Calculated properties

Calculations on FeTcF7 (space group C2221) with r²SCAN+U+rVV10 yield a maximum on-site magnetic moment of 4.06 Bohr magnetons, a magnetization of 0.00 T and an E(lowest non-FM order) − E(FM) of -82.5 meV per magnetic atom.